Simulation summary

Q: What does LAK give for MgCd3Ir4Rh4Al4 [P-43m] (remark: doubtful)?
A: The average DOS within approximately ±0.4 eV of the Fermi level is 0.306 states/eV per atom.

Q: What does r2SCAN+D3(BJ)+SOC give for a neutral S-on-Pt antisite (S(Pt)) (site 4 of 5) in Pt5S4Se5Te [P3m1] (45-atom host supercell, chemical potentials taken from the elemental phases) (remark: doubtful: it includes the strain energy of another functional's geometry)?
A: The defect formation energy is 2.17 eV.